Simulation summary

The (100) facet of Au<sub>3</sub>Cu [I4/mmm] (film thickness 4.0 Å) was studied in DFT-r2SCAN, where its avg. NN distance r<sub>NN</sub> equals 2.691 Å, its film thickness t from the outermost nuclear positions equals 2.297 Å and its shortest interatomic distance equals 2.658 Å.
The (100) facet of Pt<sub>2</sub>ZnGa<sub>2</sub> [P4/mbm] (film thickness 10.4 Å) was studied in DFT-r2SCAN, where its avg. NN distance r<sub>NN</sub> equals 2.529 Å, its film thickness t from the outermost nuclear positions equals 9.287 Å and its shortest interatomic distance equals 2.492 Å.
Within DFT-r2SCAN, the (110) facet of TiCu<sub>8</sub> [I4/mmm] (film thickness 10.9 Å) is found to have an avg. NN distance r<sub>NN</sub> of 2.527 Å, a film thickness t from the outermost nuclear positions of 9.192 Å and a shortest interatomic distance of 2.509 Å.
Within r²SCAN+D3(BJ), a freestanding sheet of GeP (germanium phosphide) [R3m] (2 monolayers) is found to have an avg. NN distance r<sub>NN</sub> of 2.334 Å, an out-of-plane distance between the outermost atoms of 12.29 Å and an average interlayer spacing of 7.728 Å.
Within DFT-r2SCAN, the (010) facet of Sc<sub>3</sub>Sb<sub>2</sub>Te [C2/m] (film thickness 12.3 Å) is found to have an avg. NN distance r<sub>NN</sub> of 2.892 Å, a film thickness t from the outermost nuclear positions of 10.78 Å and a shortest interatomic distance of 2.828 Å.
The (010) facet of Hg<sub>2</sub>ZnTe<sub>3</sub> [Cc] (film thickness 20.3 Å) was studied in DFT-HSE06, where its avg. NN distance r<sub>NN</sub> equals 2.702 Å, its film thickness t from the outermost nuclear positions equals 18.73 Å and its shortest interatomic distance equals 2.590 Å.
Within DFT-r2SCAN, the (010) facet of TaRh<sub>2</sub> [Cmmm] (film thickness 17.9 Å) is found to have an avg. NN distance r<sub>NN</sub> of 2.682 Å, a film thickness t from the outermost nuclear positions of 15.91 Å and a shortest interatomic distance of 2.630 Å.
Within DFT-r2SCAN, the (100) facet of SrZn<sub>2</sub>Al<sub>2</sub> [I4/mmm] (film thickness 4.2 Å) is found to have an avg. NN distance r<sub>NN</sub> of 2.634 Å, a film thickness t from the outermost nuclear positions of 2.090 Å and a shortest interatomic distance of 2.441 Å.
The (11-20) surface of BaSrBiAt [R3m] (10.0 Å film) was studied in DFT-HSE06, where its avg. NN distance r<sub>NN</sub> equals 3.355 Å, its film thickness t from the outermost nuclear positions equals 7.886 Å and its shortest interatomic distance equals 3.242 Å.
Within DFT-HSE06, the (100) facet of CdZn<sub>4</sub>S<sub>3</sub>Te<sub>2</sub> [Imm2] (film thickness 8.1 Å) is found to have an avg. NN distance r<sub>NN</sub> of 2.392 Å, a film thickness t from the outermost nuclear positions of 7.493 Å and a shortest interatomic distance of 2.286 Å.
The (100) facet of Bi<sub>3</sub>Sb<sub>2</sub>Te<sub>2</sub> [C2/m] (film thickness 14.4 Å) was studied in DFT-r2SCAN, where its avg. NN distance r<sub>NN</sub> equals 3.009 Å, its film thickness t from the outermost nuclear positions equals 12.41 Å and its shortest interatomic distance equals 2.918 Å.
Within DFT-r2SCAN, the (110) facet of MgYNiCu [F-43m] (film thickness 9.2 Å) is found to have an avg. NN distance r<sub>NN</sub> of 2.621 Å, a film thickness t from the outermost nuclear positions of 7.691 Å and a shortest interatomic distance of 2.607 Å.
The (010) surface of MnAlB [C2/m] (8.7 Å film) was studied in DFT-r2SCAN, where its avg. NN distance r<sub>NN</sub> equals 1.978 Å, its film thickness t from the outermost nuclear positions equals 7.710 Å and its shortest interatomic distance equals 1.594 Å.
Within DFT-r2SCAN, the (110) facet of Ag<sub>9</sub>Cu [P4/m] (film thickness 13.5 Å) is found to have an avg. NN distance r<sub>NN</sub> of 2.788 Å, a film thickness t from the outermost nuclear positions of 12.57 Å and a shortest interatomic distance of 2.716 Å.
The (100) facet of CaLa<sub>2</sub>As<sub>2</sub> [P4/mbm] (film thickness 8.0 Å) was studied in DFT-r2SCAN, where its avg. NN distance r<sub>NN</sub> equals 2.917 Å, its film thickness t from the outermost nuclear positions equals 6.378 Å and its shortest interatomic distance equals 2.865 Å.
Within DFT-r2SCAN, the (10-10) facet of LaPdCd [P-62m] (film thickness 13.2 Å) is found to have an avg. NN distance r<sub>NN</sub> of 2.904 Å, a film thickness t from the outermost nuclear positions of 11.75 Å and a shortest interatomic distance of 2.794 Å.